Crystal  Space group  Theory  Remark  Theoretical E_gap [eV]
LaO6SbZr  P312  HSE06 hybrid DFT  -  5.1
O12Os2Sr6Zn  C2/m  HSE06 hybrid DFT  -  2.7
AsCaPRu2  I4mm  HSE06 hybrid DFT  -  0.0
Ni14GeAs  P4/mmm  r2SCAN meta-GGA  -  0.0
Al2RhSc  Pnma  r2SCAN meta-GGA  -  0.0
SrNpVO6  P312  r2SCAN+U  -  0.9
CaPd4Sc3  R-3m  r2SCAN meta-GGA  -  0.0
Cu3F12KNa4  Im-3  HSE06 hybrid DFT  -  0.0
GaI4Na2Rb  P2/m  HSE06 hybrid DFT  -  3.6
Br8InPb2Pu  P2/m  HSE06 hybrid DFT  -  2.1
Ca2Cl6NaTl  R3  r2SCAN+rVV10  -  4.7
Li2PuSe6Sn3  C2/m  HSE06 hybrid DFT  HSE06 closes the semilocal gap, though in our runs on magnetic salts it nearly always widened so narrow a gap, so its electrons may have settled in another state  0.0
CCu3Zr3  Fd-3m  r2SCAN meta-GGA  -  0.0
CCo2GaSc  Cmcm  HSE06 hybrid DFT  -  0.0
GeLa2N4Sr  Cmcm  HSE06 hybrid DFT  -  1.5
F3InSn  Cmcm  HSE06 hybrid DFT  -  2.3